## Cu1 Ge1 P1 S1 (space group #160)
r2SCANh results
volume: 18.6 Å³ per atom

## RbLiMoO4 (space group Cc)
r²SCAN results
volume: 18.4 Å³ per atom

## Sr7In3O2 (space group Cmmm)
r²SCAN results
volume: 28.6 Å³ per atom

## La1 O4 Sb1 (space group #14), NM calculation
r²SCAN results
volume: 15.4 Å³ per atom

## Ag1 Te4 Y5 (space group #87)
r²SCAN results
volume: 28.9 Å³ per atom

## La4 Mg1 Mo2 O12 (space group #2)
r2SCAN+U results
volume: 13.6 Å³ per atom

## MgCu2-type SrPt2
r²SCAN results
volume: 19.9 Å³ per atom

## cubic CaZrF6 (space group #225)
r²SCAN results
volume: 19.4 Å³ per atom

## Ho5 Se5 Si1 (space group #12)
r²SCAN results
volume: 25.6 Å³ per atom

## Sb1 Se1 (space group #164)
r2SCAN+rVV10 results
volume: 28.1 Å³ per atom

## Nb3 Sn2 Ta3 (space group #155)
r²SCAN results
volume: 18.6 Å³ per atom

## Ba4 Ga3 Si1 (space group #25)
optB86b-vdW results
volume: 33.4 Å³ per atom